Crystal & Space group & Case & Functional & Result \\
\hline
PtS$_{2}$ & - & nanosheet, two layers, turned 180°, S over a deeper S & r2SCAN+D3(BJ)+SOC & interlayer binding energy E$_{b}$ of the two sheets 0.376 J m⁻² \\
4H-Ag & P63/mmc & - & TPSS & average DOS within approximately ±0.4 eV of the Fermi level 0.267 states/eV per atom \\
Ge$_{2}$P$_{2}$Te & - & nanosheet, two layers, turned 180°, P over a deeper P & r2SCAN+D3(BJ) & average DOS within approximately ±0.2 eV of the Fermi level 0.366 states/eV per atom \\
MnS$_{2}$ & - & nanosheet, two layers, parallel, S over Mn & DFT-r2SCAN & electron affinity χ 5.59 eV \\